First-principles data

BiInS₃ in R3m
functional: r²SCAN+D4
formation energy: -0.62 eV per atom